{"formula": "triclinic LuMoO4Cl", "sg": "No. 2", "case": "-1% (001) biaxial strain", "xc": "r²SCAN", "mean atomic volume [Å3/atom]": 17}
{"formula": "tetragonal Y2AsN", "sg": "No. 123", "case": "at 2.5 gigapascals", "xc": "HSE12", "mean atomic volume [Å3/atom]": 19}
{"formula": "rhombohedral BiZnAsO", "sg": "No. 166", "xc": "SevenNet-0 (machine-learned potential)", "formation energy [eV/atom]": -0.6}
{"formula": "cubic MnSi", "sg": "No. 221", "xc": "RPA@r2SCAN", "formation energy [eV/atom]": -0.2, "experiment": "MnSi (P213): formation enthalpy = -60.7 kJ/mol (298 K)"}
{"formula": "cubic Mn2CoAl", "sg": "No. 216", "case": "+0.5% strain applied along the [001] axis", "xc": "MACE-MPA-0 (machine-learned potential)", "elastic strain energy [meV per atom]": 0.096, "uniaxial tensile stress (negative in compression) [GPa]": 0.520}
{"formula": "orthorhombic HfSi2GeO8", "sg": "No. 71", "xc": "LDA", "hole eff. mass (directional harmonic avg.) [m_0]": 1.508}
{"formula": "cubic TaFeCoSi", "sg": "No. 216", "xc": "HISS", "magnetization M [μB per atom]": 0.5}
{"formula": "triclinic ordered Ta5Mo0.5W0.5", "sg": "No. 2", "xc": "r2SCAN-L", "remark": "doubtful: it includes the strain energy of another functional's geometry", "formation energy referenced to the C2/m phases of Ta5Mo and Ta5W [meV per atom]": 0.142}
{"formula": "triclinic Al5Ge3", "sg": "No. 1", "case": "at the lattice parameters of Si5Ge3", "xc": "PBEsol", "computed electronic band gap [eV]": 0.0}
{"formula": "tetragonal ordered AlAs0.5Sb0.5", "sg": "No. 115", "xc": "MS2", "m_e* [m_0]": 0.21}
{"formula": "hexagonal DyAg3Ga2", "sg": "No. 191", "xc": "MACE-MPA-0 (machine-learned potential)", "C44 [GPa]": 28.53, "ν_VRH": 0.322, "polycrystalline longitudinal sound velocity [km s⁻¹]": 3.633, "shear sound speed (polycrystalline) [km s⁻¹]": 1.863, "Debye temperature from elastic constants [K]": 229.8}
{"formula": "monoclinic W3Pt", "sg": "No. 10", "xc": "HSEsol", "mean atomic volume [Å3/atom]": 15}